Calculated properties

Within spin-polarized r²SCAN+rVV10 on geometries relaxed without spin, a shorted capacitor of tetragonal (P42/nmc) ZrO2 (100) between O-ended RuO2(100) electrodes (8 cation planes thick, clamped to the polar phase's lattice, pseudocubic indices, fourfold axis in the plane along the polar phase's long axis, rutile RuO2 strained to fit the film, single domain) (remark: not checked against measurements; an electrode reconstructed; an interface reacted; an electrode reconstructed in the reference capacitor; the film didn't stay polar in the reference capacitor) is found to have an energy relative to the same capacitor with a film that started polar of -7 meV per formula unit.